{"formula": "BaNiF6 (barium hexafluoronickelate(IV))", "case": "slab model of the (11-20) surface, roughly 11 Å in thickness, outermost F sites occupied by Cl", "xc": "DFT (PBEsol)", "magnetic moment [μB per atom]": 0.12}
{"formula": "YInSe2", "sg": "R3m", "xc": "EV93", "mean electronic relative permittivity": 8.688, "long-wavelength refractive index (mean over directions)": 2.948, "birefringence (extraordinary less ordinary index)": 0.259}
{"formula": "Zr6GeSb2", "sg": "P-62m", "case": "(10-10)-oriented surface, 19.5 Å slab", "xc": "DFT (PBEsol)", "surface energy [J/m²]": 1.67}
{"formula": "Co3Sn7", "sg": "Im-3m", "case": "Sb substituting for Sn (7-fold site), 1 in 28", "xc": "r2SCAN meta-GGA", "substitution energy [eV]": 0.25}
{"formula": "Yb2Au2Pb", "sg": "P4/mbm", "case": "Sn incorporated on the Pb sublattice, 1/6 substitution", "xc": "r2SCAN meta-GGA", "substitution energy [eV]": -0.15}
{"formula": "Al2GeTe", "sg": "I-42d", "case": "(110)-oriented surface, 6.3 Å slab", "xc": "DFT (PBEsol)", "surface energy [J/m²]": 0.67}
{"formula": "Bi5SbS3Te6", "case": "Se incorporated on the Te sublattice (site 2 of 6) in a sheet, 1/12 substitution", "xc": "WC", "remark": "doubtful", "ionization energy [eV]": 5.17}
{"formula": "LiBa2AlS4", "sg": "P21/m", "case": "(100)-oriented surface, 13.7 Å slab", "xc": "HSE06 hybrid DFT", "electron affinity [eV]": 2.97}
{"formula": "TaIrGe", "sg": "F-43m", "case": "(110) surface, 6.3 Å film", "xc": "r2SCAN meta-GGA", "surface energy [J/m²]": 2.59}
{"formula": "Sc3RuAg2", "sg": "P4/mmm", "case": "neutral Sc vacancy defect (14-fold site), simulation box of 24 atoms", "xc": "r2SCAN+rVV10", "density of states within about 0.4 eV of the Fermi level [states/eV per atom]": 0.571}
{"formula": "ScCuSe2", "sg": "C2/m", "case": "(001)-oriented surface, 11.7 Å slab", "xc": "HSE06 hybrid DFT", "mean distance to the nearest neighbour [Å]": 2.503, "distance between the film's outermost nuclei [Å]": 9.646, "shortest distance between two atoms [Å]": 2.444}
{"formula": "ZrPd14Bi", "sg": "P4/mmm", "case": "neutral Pd vacancy defect (site 5 of 5), 32-atom supercell, referenced to the pure elements", "xc": "SOGGA", "remark": "doubtful: it includes the strain energy of another functional's geometry", "formation energy [eV]": 1.74}